formula  space group  system  functional  remark  result
Ge(100)-(2×1), with one H on each dimer atom  -  reaction Ge-H* + ZrCp(NMe2)3 → Ge-Zr(C5H5)(NMe2)2* + HNMe2 (ligand exchange on a hydrogen-ended surface), 1.28 nm² cell  transition-state theory on rev-vdW-DF2//r²SCAN+rVV10  not checked against measurements; a lower path may exist  base-10 logarithm of the rate constant (s⁻¹) at 100 °C, with the adsorbed state as the initial state 10.7; base-10 logarithm of the rate constant (s⁻¹) at 200 °C, with the adsorbed state as the initial state 11.1; base-10 logarithm of the rate constant (s⁻¹) at 300 °C, with the adsorbed state as the initial state 11.4; base-10 logarithm of the rate constant (s⁻¹) at 400 °C, with the adsorbed state as the initial state 11.6
clean InN(000-1)-(2×2) surface with In adatoms  -  reaction Ga(C2H5)3(g) → Ga(C2H5)2* + C2H5* (dissociative adsorption; Ga(C2H5)2 goes to the N rest atom and C2H5 to the In adatom) at an adatom and the nearest rest atom (bare In and bare N), 1.30 nm² surface cell  r²SCAN+rVV10  -  Ga–N distance for the bond formed in the reaction, in the product 1.87 angstrom; C–In distance for the bond formed in the reaction, in the product 2.17 angstrom
gaseous MoI5  -  name: molybdenum pentaiodide  r²SCAN-D4//ωB97X-D3(BJ)  not checked against measurements; this method's vertical and adiabatic electronic energies are in an impossible order, so at least one is poor; probably a little low, as the bonds to iodine come out too short  anion vertical electron detachment energy (VEDE) 3.65 eV
CoSi2  Fm-3m  decohesion at a (111) layer of nickel atoms substituting for cobalt, fluorite lattice, Ni sheet at 2.05 per nm² = 1 per 4 2D primitive cells, neutral cell, interplanar spacing at the cut 1.53 Å, Si termination on both cleaved faces  DFT-r2SCAN  not checked against measurements  E_seg per Ni atom (bulk → relaxed cleavage surface, negative values weaken cohesion) -0.11 eV; relative change in relaxed cleavage energy compared with the pristine crystal -1.1 %; relaxed work of separation W_sep (both surfaces combined) 3.32 J m-2